Computed values

compound & case & theory & remark & result \\
\hline
SiC (polytype 3C, space group F-43m, dopant Bi, Si-site dopant occupancy 6.25%, concentration 3.0×10²¹ cm⁻³) & periodic charge-neutral doping, pristine r2SCAN lattice constants, SOC not included & DFT (r2SCAN) & not checked against measurements & v_doped/v_undoped (band velocity at the Fermi surface, supercell folding corrected) 0.97; Bloch character of the unfolded band at the Fermi energy 96 %; Bi character of the band at the Fermi surface 10 %; projection of the pristine host band onto the atom the dopant replaces, at the Fermi surface 4.7 % \\
4H-SiC (P63mc) with Al on 2.08% of the C sites (1.0×10²¹ cm⁻³) & periodic array of neutral dopants, site beside 4 Si (hexagonal), at the undoped r2SCAN lattice, site symmetry 3m, no spin-orbit coupling & TASK on r2SCAN geometries & not checked against measurements; another form is close in energy, and other methods may prefer it & band velocity relative to the undoped band's (corrected for the array's band folding, valence band, at the level that one hole per dopant would reach) 0.79; spectral weight kept by the valence band after unfolding, at the nominal EF for one hole per dopant 75 %; share of the band on Al (valence band, at the level that one hole per dopant would reach) 0.5 %; share of the band on the replaced atom before doping (valence band, at the level that one hole per dopant would reach) 1.6 % \\
Si (Fd-3m) doped with 1.85 at.% substitutional Al (9.2×10²⁰ cm⁻³) & periodic charge-neutral doping, pristine r2SCAN lattice constants, SOC not included & LAK on r2SCAN geometries & not checked against measurements & v_doped/v_undoped (band velocity at the Fermi surface, supercell folding corrected) 0.96; Bloch character of the unfolded band at the Fermi energy 83 %; Al character of the band at the Fermi surface 6.1 %; projection of the pristine host band onto the atom the dopant replaces, at the Fermi surface 1.9 % \\
Sb-substituted β-Ga2O3 (C2/m, Sb on Ga sites, Sb/(Sb+Ga) = 4.17 at.%, 1.6×10²¹ cm⁻³) & ordered array of neutral impurities, 6 nearest-neighbor O, pure host's r2SCAN lattice, local symmetry Cs, spin-orbit coupling neglected & HSE06 on r2SCAN geometries & not checked against measurements; another form is close in energy, and other methods may prefer it & conduction band velocity renormalization v/v_undoped at the nominal Fermi level for one electron per dopant (corrected for Brillouin-zone folding) 0.94; retained spectral weight (unfolded conduction band, at the level for 1 electron/dopant) 83 %; Sb contribution to the conduction band at the energy reached by filling it with one electron per dopant 3.4 %; CB weight on replaced host atom (undoped, at EF for n = N_dopant) 2.1 % \\
3C-SiC (F-43m) with As on 6.25% of the Si sites (3.0×10²¹ cm⁻³) & periodic array of neutral dopants, at the undoped r2SCAN lattice, no spin-orbit coupling & DFT (r2SCAN) & not checked against measurements & v_doped/v_undoped (band velocity at the Fermi surface, supercell folding corrected) 0.97; Bloch character of the unfolded band at the Fermi energy 99 %; As character of the band at the Fermi surface 8.2 %; projection of the pristine host band onto the atom the dopant replaces, at the Fermi surface 4.7 % \\
F-43m SiGe host with carbon incorporated at 1.56% of the silicon lattice positions (3.7×10²⁰ cm⁻³) & ordered alloy, periodically repeated neutral dopants, lattice constants fixed at the undoped r2SCAN values, no SOC & DFT (r2SCAN) & not checked against measurements & conduction band velocity renormalization v/v_undoped at the nominal Fermi level for one electron per dopant (corrected for Brillouin-zone folding) 0.95; retained spectral weight (unfolded conduction band, at the level for 1 electron/dopant) 76 %; C contribution to the conduction band at the energy reached by filling it with one electron per dopant 4.8 %; CB weight on replaced host atom (undoped, at EF for n = N_dopant) 0.7 % \\
β polymorph of Ga2O3 (C2/m) with 6.3×10²⁰ aluminum atoms per cm³ in place of 1.67% of its gallium atoms & ordered array of neutral impurities, 6 nearest-neighbor O, pure host's r2SCAN lattice, local symmetry Cs, spin-orbit coupling neglected & DFT (r2SCAN) & not checked against measurements; another form is close in energy, and other methods may prefer it & conduction band velocity renormalization v/v_undoped at the nominal Fermi level for one electron per dopant (corrected for Brillouin-zone folding) 0.99; retained spectral weight (unfolded conduction band, at the level for 1 electron/dopant) 100 %; Al contribution to the conduction band at the energy reached by filling it with one electron per dopant 0.3 %; CB weight on replaced host atom (undoped, at EF for n = N_dopant) 0.9 % \\
Hf-doped SnO2 (P42/mnm, 6.25% of Sn sites substituted, 1.7×10²¹ cm⁻³) & periodic charge-neutral doping, pristine r2SCAN lattice constants, SOC not included & HSE06 on r2SCAN geometries & not checked against measurements & conduction band velocity renormalization v/v_undoped at the nominal Fermi level for one electron per dopant (corrected for Brillouin-zone folding) 0.98; retained spectral weight (unfolded conduction band, at the level for 1 electron/dopant) 94 %; Hf contribution to the conduction band at the energy reached by filling it with one electron per dopant 0.8 %; CB weight on replaced host atom (undoped, at EF for n = N_dopant) 3.3 % \\